DFT results

At the r²SCAN level, cubic NpNi4Hg (F-43m, No. 216) shows a V/N of 14.3 Å3/atom.